Simulation summary

Mg-doped SiGe (F-43m, 6.25% of Si sites substituted, 1.5×10²¹ cm⁻³), ordered alloy supercell, periodic charge-neutral doping, pristine r2SCAN lattice constants, SOC not included; HSE06 on r2SCAN geometries (remark: not checked against measurements; unreliable, as the coarse k-mesh may polarize the carriers falsely; its carriers are neither clearly free nor bound); minority-spin CBM minus majority-spin CBM 0.039 eV